| Crystal | Space group | Theory | Result |
|---|---|---|---|
| rhombohedral TlCdF₃ | R3c | r2SCAN | ΔH_f -2.26 eV per atom |
| orthorhombic Sc₆IrAl₅ | Cmmm | r2SCAN | plasma energy ħω_p 1.94 eV; RMS Fermi velocity 2.88 ×10⁵ m/s; ρ·λ 39.4 ×10⁻¹⁶ Ω m²; plasma frequency along the direction where it is lowest 1.82 eV; plasma frequency along the direction where it is highest 2.02 eV; best-axis ρλ 37.1 ×10⁻¹⁶ Ω m² |
| monoclinic CdIn₂I₂Br₂ | C2/m | r²SCAN+rVV10 shifted to the HSE06 gap | long-wavelength limit of the optical refractive index n_∞ 2.40; high-frequency dielectric constant ε_∞ 5.78; optical constant n at 589 nm 2.64; double refraction at long wavelengths 0.098; birefringence at 589 nm 0.164; direct absorption edge (α = 1 μm⁻¹) 2.51 eV |
| orthorhombic Sc₂Co₂Ge | Immm | r2SCAN | elastic tensor component C11 217 GPa; elastic tensor component C12 93.5 GPa; elastic tensor component C13 79.8 GPa; elastic tensor component C22 251 GPa; elastic tensor component C23 60.2 GPa; elastic tensor component C33 156 GPa |
| hexagonal WFe₂ | P6₃/mmc | r2SCAN | real dielectric function ε_1(633 nm) 6.3; ε″(633 nm) 33 |
| hexagonal Zr₄AlGeC₂ | P6̄m2 | r2SCAN | number of electrons in occupied 4d states per Zr atom 2.9; Zr 4d-band center vs. E_F (occupied states) -2.56 eV; number of electrons in occupied 3p states per Al atom 2.2; Al 3p-band center vs. E_F (occupied states) -1.93 eV; number of electrons in occupied 4s states per Ge atom 1.5; Ge 4s-band center vs. E_F (occupied states) -8.56 eV |
| β-Ba3Ge4 | P42/mnm | r2SCAN | average Bader volume per Ba atom 30.7 Å3; average Bader volume per Ge atom 33.6 Å3 |
| AuInSnS3 | Cmcm | r2SCAN | number of electrons in occupied 5d states per Au atom 9.5; barycentre of the filled part of the Au 5d band referenced to the valence band edge E_v -4.08 eV; number of electrons in occupied 5s states per In atom 0.9; barycentre of the filled part of the In 5s band referenced to the valence band edge E_v -6.76 eV; number of electrons in occupied 5p states per In atom 1.6; number of electrons in occupied 5s states per Sn atom 1.8 |